DFT-r2SCAN gives V$_{\mathrm{Zr}}^{0}$ (site 1 of 3) in monoclinic Zr$_{5}$SnSb$_{2}$ (C2/c) (32-atom host supercell) an average outward displacement of the defect's nearest neighbors of -0.125 angstrom and a maximum host-atom displacement of 0.144 angstrom.

DFT-r2SCAN predicts that V$_{\mathrm{Ga}}^{0}$ (site 5 of 5) in tetragonal Y$_{2}$PdGa$_{7}$ (P$\bar{4}$m2) (30-atom host supercell) (remark: doubtful: a label or description may not fit the structure that was computed) has an average outward displacement of the defect's nearest neighbors of -0.549 angstrom.

DFT-r2SCAN gives V$_{\mathrm{S}}^{0}$ (site 1 of 3) in trigonal Pb$_{6}$S$_{5}$Se (P$\bar{3}$m1) (36-atom host supercell) an average outward displacement of the defect's nearest neighbors of -0.071 angstrom and a maximum host-atom displacement of 0.080 angstrom.

DFT-r2SCAN predicts that a neutral Ir vacancy in Ca2IrSi (R3m) (28-atom cell) has an average outward displacement of the defect's nearest neighbors of 0.167 angstrom and a maximum host-atom displacement of 0.172 angstrom.

DFT-r2SCAN predicts that V$_{\mathrm{C}}^{0}$ (next to 1 Hf, 3 Nb and 2 Ta) in monoclinic HfTa$_{2}$Nb$_{2}$C$_{5}$ (C2/m) (30-atom host supercell) has an average outward displacement of the defect's nearest neighbors of 0.096 angstrom and a maximum host-atom displacement of 0.111 angstrom.

DFT-HSE06 gives a neutral O vacancy (next to 1 Te) in SrTeO4 (C2/c) (24-atom cell) an average outward displacement of the defect's nearest neighbors of -0.034 angstrom and a maximum host-atom displacement of 0.291 angstrom.

DFT-r2SCAN gives V$_{\mathrm{Mg}}^{0}$ in rhombohedral MgZnAl$_{4}$O$_{8}$ (R3m) (56-atom host supercell) an average outward displacement of the defect's nearest neighbors of 0.037 angstrom and a maximum host-atom displacement of 0.067 angstrom.

DFT-PBEsol gives V$_{\mathrm{Sn}}^{0}$ (site 3 of 3) in tetragonal La$_{2}$Ag$_{3}$CuSn$_{4}$ (P$\bar{4}$m2) (30-atom host supercell) an average outward displacement of the defect's nearest neighbors of -0.570 angstrom and a maximum host-atom displacement of 0.998 angstrom.